{"compound": "(001) LaBi10AuTa4O28 surface", "space_group": "P1", "method": "r2SCAN meta-GGA", "remark": "perhaps lowered by a distortion", "surface energy [J/m2]": 0.68}
{"compound": "(110) K2Pb2Te3 surface", "space_group": "I2_13", "method": "r2SCAN+rVV10", "surface energy [J/m2]": 0.35}
{"compound": "(22-1) Cu11Au7Si2 surface", "space_group": "C2", "method": "r2SCAN meta-GGA", "surface energy [J/m2]": 1.27}
{"compound": "(120) TlAg2Zn2(AsO4)3 surface", "space_group": "C2/c", "method": "r2SCAN meta-GGA", "surface energy [J/m2]": 0.61}
{"compound": "(100) NiMnAl4O9 surface", "space_group": "Cc", "method": "r2SCAN+U", "remark": "may be polar", "surface energy [J/m2]": 1.77}
{"compound": "(201) CoScO3 surface", "space_group": "Pnma", "system": "no spin", "method": "r2SCAN meta-GGA", "remark": "may be polar", "surface energy [J/m2]": 2.07}
{"compound": "(22-1) Li4ZnTeO6 surface", "space_group": "C2", "method": "r2SCAN meta-GGA", "surface energy [J/m2]": 0.98}
{"compound": "(10-11) Mo2Ga2C surface", "space_group": "P6_3/mmc", "method": "r2SCAN meta-GGA", "surface energy [J/m2]": 1.75}